## c-boron nitride, N self-interstitial (N(i)), charge +1, spin 1, about D2d symmetry, nucleus: N with 1 N at 1.24 Å and 2 B at 1.49 Å, part of the defect and with the most spin, mean of 2 alike
r²SCAN on HSE06 geometries results
¹⁴N NQCC: -1.54 MHz
local spin population from Voronoi analysis: 0.727 electrons

## wurtzite aluminium nitride (P6_3mc), B–vacancy complex (B(Al)–V(Al)), charge -2, spin 1/2, about C1 symmetry, nucleus: N with 1 B at 1.68 Å and 3 Al at 1.92 to 1.94 Å, 2.5 Å from the atom with the most spin
r²SCAN on HSE06 geometries results
¹⁴N NQCC: 1.52 MHz
local spin population from Voronoi analysis: 0.079 electrons

## beta-trisilicon tetranitride, C–H complex (C(N)–H(i)), charge -1, spin 1/2, on the N site with 3 Si at a mean 1.74 Å, about Cs symmetry, nucleus: N with 3 Si at 1.71 to 1.74 Å, 1.74 Å from the atom with the most spin, mean of 2 alike, the higher in isotropic coupling's size of 2 such
r²SCAN on HSE06 geometries results
remark: this charge is never the stable one
¹⁴N NQCC: -2.04 MHz
local spin population from Voronoi analysis: 0.065 electrons

## Si2N2O (disilicon dinitride oxide) (Cmc2_1), Fe at the Si position (Fe(Si)), charge 0, spin 2, about C1 symmetry, nucleus: N with 2 Si at 1.73 Å and 1 Fe at 1.81 Å, 1.81 Å from the atom with the most spin
hybrid DFT (HSE06) results
remark: the sign means little, as η is near 1
¹⁴N NQCC: 1.97 MHz
η_EFG: 0.98

## wurtzite gallium mononitride, B–vacancy complex (B(Ga)–V(Ga)), charge 0, spin 3/2, about C1 symmetry, nucleus: N with 3 Ga at 1.92 to 1.94 Å, 3.91 Å from the atom with the most spin
r²SCAN on HSE06 geometries results
¹⁴N NQCC: 3.51 MHz
local spin population from Voronoi analysis: 0.756 electrons

## monoclinic HfO2 (P21/c), N on O's site next to N on O's site, charge +1, spin 1/2, on the O site with 3 Hf at a mean 2.08 Å and the O site with 3 Hf at a mean 2.08 Å, about C1 symmetry, nucleus: N with 1 N at 1.36 Å and 3 Hf at 2.19 to 2.20 Å, part of the defect, 1.36 Å from the atom with the most spin
PBEsol on HSE06 geometries results
remark: the sign means little, as η is near 1
¹⁴N NQCC: 3.31 MHz